Calculated properties

Sr4HfGe3O12 in P-1, no. 2 by DFT (PBEsol) → bulk elastic modulus 174 GPa
PtNi2Cu3 in P-6m2, no. 187 by MACE-MPA-0 (machine-learned potential) → bulk elastic modulus 160 GPa
Sr2Mg4Pt2SnPb in Amm2, no. 38 by PET-MAD-S 1.6 (machine-learned potential) → bulk elastic modulus 53 GPa
InAl2SeS2 in C2/m by HSE06+D3(BJ) → bulk elastic modulus 32 GPa
Sc3Al2AgSe8 in R3m by PET-MAD-S 1.6 (machine-learned potential) → bulk elastic modulus 64 GPa
YRh2PtB in P4/mmm, no. 123 by PET-OMat-S (machine-learned potential) → bulk elastic modulus 180 GPa
Mg2Pt6C in Fm-3m, no. 225 by DFT (PBEsol) → bulk elastic modulus 218 GPa
MgW2Si2 in P4/mbm by DFT (PBEsol) → bulk elastic modulus 192 GPa
ZrTa3Si2 in Fmm2, no. 42 by PET-OMat-S (machine-learned potential) → bulk elastic modulus 182 GPa
YCs2BiSeS3 in Pm, no. 6 by DFT (PBEsol) → bulk elastic modulus 41 GPa
MgIn3O in Pm-3m, no. 221 by MACE-MPA-0 (machine-learned potential) → bulk elastic modulus 23 GPa
Mg2Cd2ZnTe5 in Imm2 by DFT (PBEsol) → bulk elastic modulus 41 GPa
NaIn2I3 in Immm, no. 71 by DFT-LDA → bulk elastic modulus 21 GPa
Ta2CuRuNi2Ga2 in C222, no. 21 by DFT (PBEsol) → bulk elastic modulus 211 GPa
Li2TlAsS4 in I-42m, no. 121 by DFT-LDA → bulk elastic modulus 37 GPa
calcium trisulfide (CaS3) in Aea2, no. 41 by SevenNet-l3i5 (machine-learned potential) (remark: doubtful: it relaxed to a cell whose proportions differ from the given one's by over 8%) → bulk elastic modulus 34 GPa
GeSi8C in R3m, no. 160 by HSE06 hybrid DFT → bulk elastic modulus 103 GPa
Y3RhAl3Ge2 in P-62m, no. 189 by DFT (PBEsol) → bulk elastic modulus 102 GPa
Mg4ZnSn in P4/mmm, no. 123 by DFT (PBEsol) → bulk elastic modulus 42 GPa
K2Mg2SbBi in P4mm, no. 99 by PET-OMat-S (machine-learned potential) → bulk elastic modulus 20 GPa
ScVB4 in P6/mmm, no. 191 by DFT (PBEsol) → bulk elastic modulus 244 GPa
Rh4NiAu in P4/mmm by MACE-MPA-0 (machine-learned potential) → bulk elastic modulus 201 GPa
Mg2La4TlGaN2 in I4/mmm by HISS → bulk elastic modulus 77 GPa
NiCuTe in F-43m, no. 216 by DFT (PBEsol) → bulk elastic modulus 120 GPa
W2SnP in P4mm by HSE06 hybrid DFT → bulk elastic modulus 181 GPa
W2Ta2S7Se in P3m1, no. 156 by rVV10 → bulk elastic modulus 57 GPa
InAg4Sn in C2/m, no. 12 by PET-OMat-S (machine-learned potential) → bulk elastic modulus 69 GPa
SrMg2H6 in P-31m by DFT (PBEsol) → bulk elastic modulus 38 GPa
Hf2CdC in R3m, no. 160 by PET-OMAD-S (machine-learned potential) → bulk elastic modulus 110 GPa
CsPbBiBr6 in P312, no. 149 by DFT-LDA (remark: doubtful: it relaxed to a cell whose proportions differ from the given one's by over 8%) → bulk elastic modulus 15 GPa
Nb2WC2 in R3m, no. 160 by PET-OMat-S (machine-learned potential) → bulk elastic modulus 262 GPa
PdZn2 in P4/mmm, no. 123 by DFT (PBEsol) → bulk elastic modulus 107 GPa